Simulation summary

| Crystal | System | Theory | Remark | Transition-state energy (relative to the separated reactants) [eV] |
|---|---|---|---|---|
| amorphous HfO2 with 6.7 OH per nm² | reaction [C6H6N]* + MoCl5 → Cl* + [C6H6N]MoCl4 at a full inhibitor layer of aniline (bound by aniline + OH* → C6H6N* + H2O; 4.2 per nm²), 1.19 nm² cell | rev-vdW-DF2//r²SCAN+rVV10 | not checked against measurements; from a constrained structure, not a true saddle; one patch of a glass that a learned potential made | 0.53 |